compound; symmetry; case; theory; remark; result
Ca12V7MoO32; P1; -; HSE; -; theoretical bandgap energy 2.13 eV
Ag2HgSiSe4; I-42m; (001) surface; r²SCAN; may be polar; γ_surf 0.90 J m⁻²
Ni2Yb4C5(101) slab; Pmm2; -; the study of a molecule's splitting in DFT (r²SCAN, on a path from the gas that only a learned potential relaxed); on the YbNi2 side of (101); r²SCAN barrier height E_b for dissociative chemisorption of gaseous H2 0 eV
Cu4Pd15Sc; P4/mmm; Cl_{i} center; r²SCAN; -; "relaxation volume of one Cl interstitial 23.9 Å3; change in total cell magnetisation on addition of one chlorine atom 0.00 Bohr magnetons"
Ga2Al4O10; Pnnm; -; G0W0@r²SCAN, before the exciton; -; theoretical QP gap E_g (G₀W₀, no e–h interaction) 6.98 eV
thallium pyrovanadate(0001) slab; P-3m1; -; r²SCAN; -; γ_surf 0.21 J m⁻²
Ca3SbBO3; P6_3/mmc; -; r²SCAN; -; theoretical bandgap energy 2.55 eV
ThCr2Si2-type BaPd2As2; I4/mmm; -; r²SCAN; -; "crystal density 7.81 g/cm^3; E_compound − E_competing phases 24 meV atom⁻¹; cohesive energy 4.02 eV per atom; DOS at the Fermi level 0.43 per eV per atom"
SnLi2SiS4; I-42m; -; GGA-PBEsol; -; theoretical bandgap energy 1.83 eV
Nb4FeMnO12; P2_12_12; -; r²SCAN+U; -; V/N 11.7 Å³ per atom
Li16Mn7WTe8O48; P1; -; r²SCAN+U; -; "crystal density 5.32 g/cm^3; E_compound − E_competing phases 70 meV atom⁻¹"
YSc7B16; P6/mmm; dilute Y solute; r²SCAN; -; "enthalpy of solution of the dopant -1.38 eV; dopant ΔH_sol at saturation 0.46 eV; impurity relaxation volume Ω_rel 6.5 Å3"